Simulation summary

gas-phase reaction Si(NMe2)(OiPr)3 → Si(NMe2)(OiPr)2 + OiPr; a collision-limit estimate on r2SCAN-D4//PBE0-D3(BJ) (remark: not checked against measurements); common logarithm of an upper bound on the high-pressure-limit rate constant in s⁻¹ at 200 °C: -32.7; common logarithm of an upper bound on the high-pressure-limit rate constant in s⁻¹ at 300 °C: -23.3; common logarithm of an upper bound on the high-pressure-limit rate constant in s⁻¹ at 400 °C: -16.7